DFT results

Calculations on ScAu intermetallic [Pm-3m, No. 221] with LDA yield a bulk modulus of 129 GPa.

With PET-MAD-S 1.6 (machine-learned potential), we obtain for S2 Se1 Sn5 Te2 [R-3m, No. 166] a bulk modulus of 45 GPa.

With HSEsol+SOC, we obtain for Pb3MgO [Pm-3m] a bulk modulus of 59 GPa.

Calculations on lanthanum osmium zinc carbide (LaOs2Zn2C) [P4/mmm, No. 123] with PET-OMat-S (machine-learned potential) yield a bulk modulus of 159 GPa.